DFT results

compound; space group; case; theory; result
Ag6La5Sr; Cmmm; -; DFT-HSE06; average DOS within approximately ±0.4 eV of the Fermi level 0.719 states/eV per atom
Al3PtY4; Pmm2; neutral vacancy on the Pt sublattice, 32 atoms per supercell; DFT-r2SCAN; "mean outward NN displacement Δr around the defect 0.074 angstrom; largest host-atom relaxation distance 0.152 angstrom"
Ni3Ti3GeSi2; P-62m; (10-10) facet, d_slab = 21.0 Å; HSEsol; WF 3.6 eV
RhAl3; P63/mmc; (0001) surface, 11.6 Å film; DFT-HSE06; average DOS within approximately ±0.2 eV of the Fermi level 0.464 states/eV per atom